Simulation summary

[rev-vdW-DF2] CHOH* → CH* + OH* step on the ScSi(010) slab with Sc and Si in its terminating layer (bulk axis order c < a < b): C-O bond length in the transition state (breaking bond) = 1.81 angstrom, imaginary frequency of the transition state (magnitude, rigid slab) = 403 cm⁻¹, Bader charge on the adsorbate in the transition state (net) = -1.43 e, ZPVE correction to the forward barrier height = -0.05 eV
[rev-vdW-DF2] step with initial state CO* and final state C* + O* on Ir (100): C-O bond length in the transition state (breaking bond) = 2.00 angstrom, imaginary frequency of the transition state (magnitude, rigid slab) = 432 cm⁻¹, Bader charge on the adsorbate in the transition state (net) = -0.93 e, ZPVE correction to the forward barrier height = -0.07 eV
[rev-vdW-DF2] reaction CH₂OH* → CH₂* + OH* on Al/Cu-terminated η2-CuAl(001) (axes b < c < a): C-O bond length in the transition state (breaking bond) = 2.27 angstrom, imaginary frequency of the transition state (magnitude, rigid slab) = 223 cm⁻¹, Bader charge on the adsorbate in the transition state (net) = -1.33 e, ZPVE correction to the forward barrier height = -0.13 eV
[rev-vdW-DF2] the reaction COOH* → CO* + OH* on Si/Ti-terminated Ti5Si3(0001) (remark: the program warned about an electronic state): C-O bond length in the transition state (breaking bond) = 1.80 angstrom, imaginary frequency of the transition state (magnitude, rigid slab) = 357 cm⁻¹, Bader charge on the adsorbate in the transition state (net) = -1.39 e, ZPVE correction to the forward barrier height = -0.05 eV
[rev-vdW-DF2] the reaction HCHO* → CH2* + O* on Ru(0001) precovered with 0.6 cymene per nm², 1.59 nm² cell, cymene: p-cymene: C-O bond length in the transition state (breaking bond) = 1.97 angstrom, imaginary frequency of the transition state (magnitude, rigid slab) = 480 cm⁻¹, Bader charge on the adsorbate in the transition state (net) = -0.89 e, ZPVE correction to the forward barrier height = -0.08 eV
[rev-vdW-DF2] the reaction CHCCHO* → CHCCH* + O* on Rh(100): C-O bond length in the transition state (breaking bond) = 2.08 angstrom, imaginary frequency of the transition state (magnitude, rigid slab) = 347 cm⁻¹, Bader charge on the adsorbate in the transition state (net) = -0.94 e, ZPVE correction to the forward barrier height = -0.07 eV
[rev-vdW-DF2] loss of one O atom from adsorbed CH₃CH(CH₃)O to the N/Ti-terminated TiN(100) surface, leaving CH₃CHCH₃* and O*: C-O bond length in the transition state (breaking bond) = 2.30 angstrom, imaginary frequency of the transition state (magnitude, rigid slab) = 277 cm⁻¹, Bader charge on the adsorbate in the transition state (net) = -0.76 e, ZPVE correction to the forward barrier height = -0.13 eV